Calculated properties

compound, space group, system, functional, result
Y3NiGa3Sn2, P-62m, "(10-10) surface, film thickness 18.7 Å", HSE03, theoretical band-gap energy 0.00 eV
CuPN2, I-42d, "Ni substituting for Cu, 1 in 16", HSE06, a 4.487 Å; cell parameter along the c axis 7.627 Å; average nearest-neighbor distance at the 4-coordinate dopant site 2.098 Å; per-atom volume change ΔV/V_0 -0.055 %
LaAt3, Cmcm, "nanosheet, 1-layer", r2SCAN+D4, VBM depth below vacuum 5.75 eV
Na2Ti6O13, C2/m, "Na-site Pb, 1 out of 4", SevenNet-l3i5 (machine-learned potential), substitution energy 1.88 eV